* orthorhombic silicon carbodiimide nitride in Aea2, Ru_C center: DD-RSH-CAM dNN(Ru–N) at q = +2 1.66 Å, displacement of Ru from the lattice site in charge state +2 1.06 Å, dNN(Ru–N) at q = +1 1.65 Å, displacement of Ru from the lattice site in charge state +1 1.02 Å, dNN(Ru–N) at q = 0 1.71 Å, displacement of Ru from the lattice site in charge state 0 1.12 Å